rev-vdW-DF2 run on the reaction SiH2I2* → SiH2I* + I* on Si-terminated C54-TiSi2(111) (remark: this method missed its lab check; it probably has a faster way to split) finished: transition-state level on the energy profile, with the gas-phase reactant as zero = -0.16 eV
rev-vdW-DF2 run on reaction Ru(EtCp)(dmpd)* → Ru(CH3C(CH)CHC(CH2)CH3)(EtCp)* + H* on Ru(0001) precovered with 10.1 H per nm², 1.59 nm² cell, dmpd: 2,4-dimethylpentadienyl (remark: this method missed its lab check on clean surfaces' barriers; the search may have missed a lower arrangement of the layer; any barrier to entering the layer is left out) finished: transition-state level on the energy profile, with the gas-phase reactant as zero = -0.66 eV
rev-vdW-DF2 run on the reaction O2* → 2 O* on Rh(111) precovered with 6.0 O per nm², 1.01 nm² cell (remark: this method missed its lab check on clean surfaces' barriers; any barrier to entering the layer is left out) finished: transition-state level on the energy profile, with the gas-phase reactant as zero = -0.92 eV
rev-vdW-DF2 run on reaction Ni(iPr-amd)2* → Ni(CH3CH(CH3)NC(CH2)NCH(CH3)CH3)(iPr-amd)* + H* on Ni/Si-terminated NiSi(111) precovered with 2.6 H per nm², 1.54 nm² cell, iPr-amd: N,N'-diisopropylacetamidinate (remark: this method missed its lab check on clean surfaces' barriers; the layer rearranges into a higher form than its reference, and a lower one may exist) finished: transition-state level on the energy profile, with the gas-phase reactant as zero = -1.85 eV
rev-vdW-DF2 run on SiCl4* dissociation into SiCl3* and Cl* on the Si-terminated (112) surface of tetragonal MoSi2 with 7.3 preadsorbed N atoms per nm², in-plane cell area 1.24 nm² (remark: this method missed its lab check on clean surfaces' barriers; the layer has a lower arrangement that the search missed; the surface itself rearranges; may include a further rebuilding of the surface) finished: transition-state level on the energy profile, with the gas-phase reactant as zero = 0.20 eV, transition-state energy relative to that on the clean surface, both referenced to the gas phase = -0.21 eV
rev-vdW-DF2 run on *CH3NH2 → *CH3NH + *H on NbSi2(10-12) (Si-terminated) (remark: this method missed its lab check) finished: transition-state level on the energy profile, with the gas-phase reactant as zero = -0.06 eV
r2SCAN+rVV10//rev-vdW-DF2 run on N2H4* → NH2NH* + H* on Mo(110) precovered with 10.7 F/nm², 1.12 nm² surface supercell (remark: the same calculation in rev-vdW-DF2 missed its lab check on clean surfaces' barriers; the layer has a lower arrangement that the search missed; the layer rearranges into a higher form than its reference, and a lower one may exist; any barrier to entering the layer is left out) finished: transition-state level on the energy profile, with the gas-phase reactant as zero = -1.26 eV
RPBE//rev-vdW-DF2 run on reaction Ir(EtCp)(cod)* → Ir(cyclo[CCH2CH2CHCHCH2CH2CH])(EtCp)* + H* on Ir(111) precovered with 5.6 NH per nm², 1.61 nm² cell, cod: 1,5-cyclooctadiene (remark: the layer has a lower arrangement that the search missed; the layer rearranges into a higher form than its reference, and a lower one may exist; the search may have missed a lower arrangement of the layer; any barrier to entering the layer is left out) finished: transition-state level on the energy profile, with the gas-phase reactant as zero = 2.45 eV
optB88-vdW//rev-vdW-DF2 run on reaction Cu(acac)2* → Cu(CH3C(O)CHC(CH2)O)(acac)* + H* on Al-terminated θ-CuAl2(001) precovered with 2.7 C2H5 per nm², 1.83 nm² cell, acac: acetylacetonate (remark: the same calculation in rev-vdW-DF2 missed its lab check on clean surfaces' barriers; the surface itself rearranges) finished: transition-state level on the energy profile, with the gas-phase reactant as zero = -4.01 eV, transition-state energy relative to that on the clean surface, both referenced to the gas phase = -0.21 eV
rev-vdW-DF2 run on H atom transfer from adsorbed HCN to the Si-terminated (112) surface of tetragonal WSi2, leaving CN* (remark: this method missed its lab check) finished: transition-state level on the energy profile, with the gas-phase reactant as zero = -0.27 eV
RPBE//rev-vdW-DF2 run on elementary step Si2H6_ad → 2 SiH3_ad on Si-terminated NiSi2(111) (remark: a lower path, on which other bonds change too, may exist) finished: transition-state level on the energy profile, with the gas-phase reactant as zero = 1.27 eV
rev-vdW-DF2 run on PtCl2(CO)2 dissociation into PtCl2(CO) and CO on the Si-terminated (011) surface of PtSi (lattice axes b < a < c) (remark: this method missed its lab check; it probably has a faster way to split; only an estimate, as no saddle converged) finished: transition-state level on the energy profile, with the gas-phase reactant as zero = -1.62 eV